Calculated properties

With harmonic transition-state theory on optB88-vdW//rev-vdW-DF2, we obtain for CH$_3$CH$_2$I* → C$_2$H$_5$* + I* over Ru(0001) with a C$_2$H$_5$ precoverage of 4.9 per nm² (1.02 nm² cell) (remark: the same calculation in rev-vdW-DF2 missed its lab check on clean surfaces' barriers; the layer has a lower arrangement that the search missed; the program warned about an electronic state; the search may have missed a lower arrangement of the layer; any barrier to entering the layer is left out) a log10 γ (reaction probability per gas-phase collision with the surface, no blocking by the layer, 300 °C) of 0.0.